Calculated properties

| formula | symmetry | case | theory | remark | result | measured |
|---|---|---|---|---|---|---|
| BaTiO3 | P63mc | - | DFT-r2SCAN | - | calculated direct gap Eg^dir 2.51 eV | BaTiO3 (tetragonal, P4mm): smallest direct gap = 3.13 eV (single crystal, 298 K, from k^2 extrapolation, optical absorption edge) |
| layered perovskite Sr₂MoO₄ | I4/mmm, tetragonal | - | r2SCAN, from the optical spectrum | - | plasma frequency ωp of the free electrons 2.40 eV | - |
| tantalum dioxyfluoride | Pmma, orthorhombic | - | derived from perturbation theory for the dielectric response (r2SCAN) | - | greatest of the three principal refractive indices 2.15; maximum principal value of the tantalum Born effective charge tensor 9.08 e | - |
| cubic perovskite cesium calcium bromide | - | - | r2SCAN+rVV10 | - | minimum optical vibrational frequency 40 cm⁻¹; phonon ω_max 258 cm⁻¹ | - |
| t-barium tetrafluorostannate | - | - | rev-vdW-DF2, at 0 K, by one route | - | Psp 0.0 μC cm⁻² | - |
| LaPd₃H | Pm3̄m, cubic | - | DFT-r2SCAN | - | E_f -0.58 eV/atom | - |
| Cu₄SeS₃ | R3̄m, rhombohedral | - | r2SCAN+rVV10 | - | ρ_calc 5.00 g/cc; energy relative to the most stable decomposition products 50 meV atom⁻¹; cohesive energy per atom 3.78 eV/atom; electronic density of states at the Fermi level N(EF) 0.37 per eV per atom | - |
| YBi₂O₄I | P4/mmm, tetragonal | - | r2SCAN+rVV10 | - | magnetization M 0.00 μ_B/atom | - |
| PbTiF₆ | R3̄, rhombohedral | - | DFT-r2SCAN | - | E_f -3.29 eV/atom | - |
| Nb₂CuC | P6₃/mmc, hexagonal | wavelength: 800, thickness: 10 | DFT-PBEsol | - | minimum ħω_p over polarizations 3.81 eV; ratio of the two largest principal plasma energies (smaller/larger) 0.77; spectral reflectance at 800 nm 54 %; localised surface plasmon Q factor (−ε1/ε2) for 800 nm light 0.00; CIE 1976 lightness (L*) 75; a* 7 | - |
| 3R-zirconium dichloride | - | - | DFT-r2SCAN | - | energy separation to the next band at the valence band maximum 3.00 eV; smallest vertical gap to the next band up among states near the conduction band edge 0.53 eV; minimum VB1–VB2 splitting over states near the VBM 3.00 eV; mean m* of the heavier charge carrier (r²SCAN) 0.86 m_0; r2SCAN contrast between electron and hole directions 8.7 | - |
| Rb2W3O9(TeO3) | P31c | - | HSE06 with spin-orbit coupling | - | HSE06 spin splitting at the conduction band minimum 0.000 meV; αR (CBM, HSE06) 0.19 eV Å | - |
| LaCrF₆ | R3̄, rhombohedral | - | r2SCAN+U | - | ρ_calc 5.37 g/cc; energy relative to the most stable decomposition products 43 meV atom⁻¹ | - |
| Ac₂O₂(C₄O₄) | C2/m, monoclinic | - | r2SCAN+rVV10 | - | minimum optical vibrational frequency 82 cm⁻¹; wavenumber of the highest vibrational mode at the Brillouin zone center with TO–LO splitting 1828 cm⁻¹; total width Δω of the hyperbolic spectral ranges 473 cm⁻¹; lowest polar phonon frequency 93 cm⁻¹ | - |
| proustite silver thioarsenite | - | - | r2SCAN+rVV10 | - | magnetization M 0.00 μ_B/atom | - |
| LiY₃Ir₂I₂ | R3̄m, rhombohedral | - | r2SCAN+rVV10 | - | magnetization M 0.00 μ_B/atom | - |
| Zr₃Ga | Pm3̄m, cubic | - | DFT-r2SCAN | - | r.m.s. velocity on the Fermi surface 4.59 10⁵ m/s | - |
| YMgS₂ | R3̄m, rhombohedral | - | r2SCAN+rVV10 | - | magnetization M 0.00 μ_B/atom | - |
| Ni₅CuGaTe₂ | I4mm, tetragonal | - | DFT-r2SCAN | the magnetic order is undecided | magnetization M 0.00 μ_B/atom | - |
| NaSrP | P4/nmm, tetragonal | - | DFT-r2SCAN | - | static k value 16.0 | - |
| gold(I) sulfide | Pn3̄m, cubic | - | r2SCAN+rVV10 | - | ρ_calc 9.78 g/cc; energy relative to the most stable decomposition products 23 meV atom⁻¹; cohesive energy per atom 3.60 eV/atom | density = 11 g/cm³ (cubic, 298 K) |
| Ba₃NbAs₃Se | Pnma, orthorhombic | - | r2SCAN+rVV10 | - | mean atomic volume 31.8 A^3/atom | - |
| TiTa₂ | P3̄m1, trigonal | - | DFT-PBE | - | E_f 0.04 eV/atom | - |
| TaNI | Pmmn | - | r2SCAN+rVV10 | - | photon-energy span of the optically clear window above the lowest-lying plasmon mode 0.31 eV; photon-energy span of the hyperbolic band 2.06 eV; C* (CIE L*C*h) 23; CIE 1976 lightness (L*) 70; a* 3; yellowness (b*) 23 | - |